anatase TiO2 (I41/amd), Mn on Ti's site, charge 0, spin 3/2, about D2d symmetry, nucleus: Ti with 6 O at 1.91 to 1.99 Å, 3.02 Å from the atom with the most spin, mean of 4 alike / r²SCAN on HSE06 geometries (remark: not checked against measurements) / e²qQ/h of ⁴⁷Ti 7.76 MHz